DFT results

We ran GGA-PBEsol on the band of the O-H stretch of OH bonded to Si (2 modes per cell) at the reacting site after the step O-H* + O-MoOCl3* → (O)2MoOCl2* + HCl (earlier: MoOCl4 binds at O-H and loses Cl as HCl) on amorphous SiO2 with 4.1 OH per nm² (1.5 nm² cell) (remark: not checked against measurements; one small patch, and a learned potential made the glass; another conformer than in r2SCAN+rVV10; the product may have lower forms) and found that its infrared intensity I⊥ (per cell, field perpendicular to the surface plane) is 52 km/mol.